{"formula": "wurtzite ZnO", "case": "+1.5% uniaxial strain along [11-20], other dimensions held", "xc": "PET-OMat-S+D3(BJ) (machine-learned potential)", "strain-induced change in total energy [meV/atom]": 1.584, "axial stress under uniaxial loading (tensile positive) [GPa]": 2.728}
{"formula": "MgScAlO4", "sg": "R3m, no. 160", "case": "+1.6% uniaxial strain along [11-20]", "xc": "PBE", "strain-induced change in total energy [meV/atom]": 1.724, "axial stress under uniaxial loading (tensile positive) [GPa]": 2.746}
{"formula": "InGa2Al3N6", "sg": "P3m1, no. 156", "case": "-2% uniaxial strain along [0001]", "xc": "PBEsol", "strain-induced change in total energy [meV/atom]": 4.560, "axial stress under uniaxial loading (tensile positive) [GPa]": -6.096}
{"formula": "Si3Ge2Sn", "sg": "P3m1, no. 156", "case": "+1% biaxial strain in the (0001) plane", "xc": "r²SCAN", "strain-induced change in total energy [meV/atom]": 2.405, "average in-plane normal stress (+ tensile, − compressive) [GPa]": 1.729}
{"formula": "alpha-CsCl", "sg": "Pm-3m", "case": "+1.5% biaxial strain in the (110) plane, other dimensions held", "xc": "PBE", "strain-induced change in total energy [meV/atom]": 1.284, "average in-plane normal stress (+ tensile, − compressive) [GPa]": 0.459}
{"formula": "zinc-blende AlP", "sg": "F-43m", "case": "+2.4% uniaxial strain along [110]", "xc": "GFN1-xTB (tight binding)", "strain-induced change in total energy [meV/atom]": 3.570, "axial stress under uniaxial loading (tensile positive) [GPa]": 2.191}
{"formula": "ordered In0.5Al0.5Sb", "sg": "P-4m2, no. 115", "case": "+2% biaxial strain in the (110) plane", "xc": "MACE-MPA-0 (machine-learned potential)", "strain-induced change in total energy [meV/atom]": 4.356, "average in-plane normal stress (+ tensile, − compressive) [GPa]": 1.048}
{"formula": "Mg2SO", "sg": "P4/mmm", "case": "-1% biaxial strain in the (001) plane", "xc": "PBE", "strain-induced change in total energy [meV/atom]": 1.929, "average in-plane normal stress (+ tensile, − compressive) [GPa]": -2.147}
{"formula": "Li2Cd2NP", "sg": "R3m, no. 160", "case": "+3% shear strain between [0001] and [11-20]", "xc": "MACE-MPA-0 (machine-learned potential)", "strain-induced change in total energy [meV/atom]": 1.369, "shear stress σ_s [GPa]": 0.914}
{"formula": "YSc2Al3N6", "sg": "C2/m, no. 12", "case": "-2% biaxial strain in the (001) plane", "xc": "PET-OMAD-S (machine-learned potential)", "strain-induced change in total energy [meV/atom]": 12.48, "average in-plane normal stress (+ tensile, − compressive) [GPa]": -9.998}
{"formula": "Fe2Pt2PdNi", "sg": "Cm, no. 8", "case": "+3.6% uniaxial strain along [100], other dimensions held", "xc": "PET-OMat-S (machine-learned potential)", "strain-induced change in total energy [meV/atom]": 4.410, "axial stress under uniaxial loading (tensile positive) [GPa]": 1.131}
{"formula": "RuCu2Al6", "sg": "I4/mmm, no. 139", "case": "+3% biaxial strain in the (001) plane", "xc": "PBEsol", "remark": "doubtful", "strain-induced change in total energy [meV/atom]": 14.10}
{"formula": "MgZn2Te3", "sg": "P3m1", "case": "+0.8% biaxial strain in the (11-20) plane", "xc": "PET-OMat-S (machine-learned potential)", "strain-induced change in total energy [meV/atom]": 0.913, "average in-plane normal stress (+ tensile, − compressive) [GPa]": 0.575}
{"formula": "MnZnO3", "sg": "R32, no. 155", "case": "+3% biaxial strain in the (0001) plane, other dimensions held", "xc": "PET-OMat-S (machine-learned potential)", "strain-induced change in total energy [meV/atom]": 22.16, "average in-plane normal stress (+ tensile, − compressive) [GPa]": 10.79}
{"formula": "Si2CGe", "sg": "I-42d, no. 122", "case": "+1.5% biaxial strain in the (100) plane", "xc": "r²SCAN", "strain-induced change in total energy [meV/atom]": 5.410, "average in-plane normal stress (+ tensile, − compressive) [GPa]": 3.861}
{"formula": "wurtzite AlSb", "sg": "P63mc", "case": "+2.4% biaxial strain in the (11-20) plane", "xc": "MACE-MPA-0 (machine-learned potential)", "strain-induced change in total energy [meV/atom]": 9.555, "average in-plane normal stress (+ tensile, − compressive) [GPa]": 2.091}
{"formula": "Al3NPAs", "sg": "P3m1, no. 156", "case": "+2% biaxial strain in the (0001) plane, other dimensions held", "xc": "LDA", "strain-induced change in total energy [meV/atom]": 9.122, "average in-plane normal stress (+ tensile, − compressive) [GPa]": 4.098}
{"formula": "BaCaZr2O6", "sg": "Imm2", "case": "+4.5% shear strain between [001] and [010]", "xc": "PET-OMat-S+D3(BJ) (machine-learned potential)", "strain-induced change in total energy [meV/atom]": 7.180, "shear stress σ_s [GPa]": 3.632}
{"formula": "Ba2PbHf3O9", "sg": "P4/mmm", "case": "+1.5% biaxial strain in the (110) plane, other dimensions held", "xc": "PET-OMat-S (machine-learned potential)", "strain-induced change in total energy [meV/atom]": 7.688, "average in-plane normal stress (+ tensile, − compressive) [GPa]": 5.380}
{"formula": "ordered Hf0.5Zr0.5O2", "sg": "Pmmn, no. 59", "case": "-0.5% uniaxial strain along [100]", "xc": "PBE", "strain-induced change in total energy [meV/atom]": 0.215, "axial stress under uniaxial loading (tensile positive) [GPa]": -1.067}
{"formula": "MnCo7", "sg": "P4/mmm, no. 123", "case": "+4.5% uniaxial strain along [100], other dimensions held", "xc": "PET-OMat-S (machine-learned potential)", "strain-induced change in total energy [meV/atom]": 13.82, "axial stress under uniaxial loading (tensile positive) [GPa]": 8.939}
{"formula": "ordered MoSe1.5Te0.5", "sg": "P3m1, no. 156", "case": "-1% biaxial strain in the (0001) plane", "xc": "PBE+D3(BJ)", "strain-induced change in total energy [meV/atom]": 2.895, "average in-plane normal stress (+ tensile, − compressive) [GPa]": -2.136}
{"formula": "tetragonal BiOCl", "sg": "P4/nmm, no. 129", "case": "+2% uniaxial strain along [001], other dimensions held", "xc": "MACE-MPA-0+D3(BJ) (machine-learned potential)", "strain-induced change in total energy [meV/atom]": 1.308, "axial stress under uniaxial loading (tensile positive) [GPa]": 1.051}
{"formula": "Sn5Ge7", "sg": "C2", "case": "+3% biaxial strain in the (010) plane", "xc": "PBEsol", "strain-induced change in total energy [meV/atom]": 9.427, "average in-plane normal stress (+ tensile, − compressive) [GPa]": 2.093}
{"formula": "In4Al2P3Sb3", "sg": "P3m1", "case": "+2.25% uniaxial strain along [0001]", "xc": "r²SCAN", "strain-induced change in total energy [meV/atom]": 4.623, "axial stress under uniaxial loading (tensile positive) [GPa]": 2.257}
{"formula": "orthorhombic BaCl2", "sg": "Pnma, no. 62", "case": "+1.5% biaxial strain in the (100) plane, other dimensions held", "xc": "PET-OMat-S (machine-learned potential)", "strain-induced change in total energy [meV/atom]": 2.239, "average in-plane normal stress (+ tensile, − compressive) [GPa]": 0.731}
{"formula": "SnPb2S3", "sg": "Immm", "case": "+4.5% biaxial strain in the (001) plane", "xc": "PBEsol", "strain-induced change in total energy [meV/atom]": 30.61, "average in-plane normal stress (+ tensile, − compressive) [GPa]": 4.191}
{"formula": "ZrMoS4", "sg": "P-6m2, no. 187", "case": "-1.5% uniaxial strain along [11-20]", "xc": "GFN1-xTB (tight binding)", "strain-induced change in total energy [meV/atom]": 1.474, "axial stress under uniaxial loading (tensile positive) [GPa]": -1.632}
{"formula": "cubic LaAlO3", "sg": "Pm-3m", "case": "+1.6% biaxial strain in the (001) plane, other dimensions held", "xc": "PBEsol+D3(BJ)", "strain-induced change in total energy [meV/atom]": 8.253, "average in-plane normal stress (+ tensile, − compressive) [GPa]": 7.438}
{"formula": "Ga2AlSb3", "sg": "Pm", "case": "+2% uniaxial strain along [001], other dimensions held", "xc": "r²SCAN", "strain-induced change in total energy [meV/atom]": 3.772, "axial stress under uniaxial loading (tensile positive) [GPa]": 2.100}
{"formula": "HfNiGe2", "sg": "Pmn21, no. 31", "case": "+2.4% uniaxial strain along [001], other dimensions held", "xc": "SevenNet-0 (machine-learned potential)", "strain-induced change in total energy [meV/atom]": 3.960, "axial stress under uniaxial loading (tensile positive) [GPa]": 3.172}
{"formula": "wurtzite GaP", "sg": "P63mc", "case": "+3% biaxial strain in the (0001) plane", "xc": "PET-OMat-S (machine-learned potential)", "strain-induced change in total energy [meV/atom]": 20.72, "average in-plane normal stress (+ tensile, − compressive) [GPa]": 4.884}